{"compound": "Sc-Pt-Hg compound Sc2Pt2Hg", "space_group": "Pmmn", "method": "r²SCAN+rVV10", "total magnetic moment per atom [μ_B/atom]": 0.00}
{"compound": "nickel indium telluride Ni11In2Te4", "space_group": "Amm2", "method": "r²SCAN+rVV10", "total magnetic moment per atom [μ_B/atom]": 0.00}